ferroelectric orthorhombic hafnia, Hf-site Ta, charge 0, spin 1/2, about C1 symmetry, nucleus: O with 2 Hf at 2.04 to 2.15 Å and 1 Ta at 2.10 Å, 2.1 Å from the atom with the most spin
functional: r²SCAN on HSE06 geometries
remark: the electron may be partly the host's own; in a test radical the isotropic part was over 25% off the all-electron value
¹⁷O Fermi contact term: 0.43 MHz
axial component of the ¹⁷O hyperfine tensor, (A∥ − A_iso)/2: -1.87 MHz

alpha-aluminum oxide, Al-site Ni, charge -2, spin 1/2, about C1 symmetry, nucleus: O with 3 Al at 1.79 to 1.90 Å and 1 Ni at 2.24 Å, 2.24 Å from the atom with the most spin
functional: PBEsol on HSE06 geometries
¹⁷O Fermi contact term: -27.4 MHz
axial component of the ¹⁷O hyperfine tensor, (A∥ − A_iso)/2: -5.55 MHz
¹⁷O quadrupole coupling constant: 2.12 MHz
spin density integrated over the atom's Voronoi cell: 0.032 electrons

HZO (Pc), Hf-site W neighboring an O monovacancy, polar orthorhombic phase, Hf and Zr in alternate (001) planes, charge +3, spin 1/2, on the O site with 2 Hf and 2 Zr at a mean 2.19 Å, about C1 symmetry, nucleus: O with 1 W at 1.96 Å, 1 Hf at 2.07 Å and 1 Zr at 2.23 Å, 1.96 Å from the atom with the most spin
functional: DD-PBE0 on HSE06 geometries
¹⁷O Fermi contact term: 1.95 MHz
axial component of the ¹⁷O hyperfine tensor, (A∥ − A_iso)/2: -5.28 MHz
¹⁷O quadrupole coupling constant: -1.97 MHz
spin density integrated over the atom's Voronoi cell: 0.038 electrons

monoclinic ZrO2 (P21/c), Ta on Zr's site next to interstitial H, charge -1, spin 1/2, about C1 symmetry, nucleus: O with 2 Zr at 2.02 to 2.11 Å, 1 Ta at 2.09 Å and 1 H at 2.15 Å, 2.09 Å from the atom with the most spin
functional: DD-PBE0 on HSE06 geometries
¹⁷O Fermi contact term: 3.04 MHz
axial component of the ¹⁷O hyperfine tensor, (A∥ − A_iso)/2: -3.24 MHz
¹⁷O quadrupole coupling constant: -1.96 MHz
spin density integrated over the atom's Voronoi cell: 0.035 electrons